formula; space group; case; functional; remark; result
CdSe; -; nanosheet; HSE06@PBE; -; electron affinity χ 4.47 eV
AuCuSn2; Pnnm; +2% axial strain in the [001] direction; DFT-PBE; -; cell volume per atom 21.8 Å3/atom
TiTaCN; R3m; -; rev-vdW-DF2; -; cell volume per atom 10.4 Å3/atom
TaNbTe5; Pm; -; DFT-PBE; -; "lattice parameter a 5.541 angstrom; b 5.575 angstrom; unit-cell parameter c 8.599 angstrom; volumetric mass density 5.983 g/cm^3; mean distance to the closest neighbouring atom 2.716 angstrom; β (conventional cell) 107.7 degrees"
La2ScTiO6; P4/mmm; -; DFT-PBEsol; doubtful; net magnetic moment μ 0.00 Bohr magnetons per atom
ZrGeO4; I-4m2; -; DFT-PBE; -; "lowest zone-centre optic mode frequency (negative when imaginary) 145.8 cm^-1; average electronic part of the relative permittivity 4.452; n_avg (long-wavelength limit, mean over directions) 2.110; refractive index difference ne − no 0.021"
BaLaAl2Ge2; Pmm2; -; DFT-PBEsol; -; calculated E_gap 0.00 eV
HfGeZrTiO8; I-4; biaxially strained by +2.4% in the (001) plane; DFT-HSE06; -; calculated lowest direct band-gap energy E_dir 4.817 eV
HgBe3S4; P3m1; -; PBE+D3(BJ); -; calculated lowest direct band-gap energy E_dir 1.065 eV
HfGeSiO6; P2; -; MACE-MPA-0 (machine-learned potential); -; cell volume per atom 18.3 Å3/atom
PdCd3; Pm-3m; +3% [001] uniaxial strain, lateral dimensions fixed; DFT-PBEsol; -; "mean distance to the closest neighbouring atom 2.942 angstrom; minimum first-shell distance around Pd 2.942 angstrom; longest Pd–X distance (X = first-shell neighbor) 2.987 angstrom"
cubic RbPbBr3; Pm-3m; at 2 GPa; GW (G0W0 from LDA); -; calculated lowest direct band-gap energy E_dir 2.351 eV
PbSe; -; sheet, -1% biaxial strain in its plane; GFN1-xTB (tight binding); -; "strain energy per atom 2.584 meV atom⁻¹; average in-plane stress σ2D (+ tensile, − compressive) -1.005 N/m"
SiGe; P3m1; +2% [0001] uniaxial strain, lateral dimensions fixed; GW (G0W0 from PBE); -; calculated lowest direct band-gap energy E_dir 1.441 eV
SnHfO4; Pnc2; -; HSE06@PBE; -; calculated lowest direct band-gap energy E_dir 4.806 eV
LiAgTaNbO6; C2; -; DFT-PBE; -; directionally averaged hole effective mass (harmonic mean) 2.451 m₀